Ir1 Se1 Sn1 (P2_1/c, #14), (110) slab, 8.6 Å film | r2SCAN | calculated band gap Eg 0.00 eV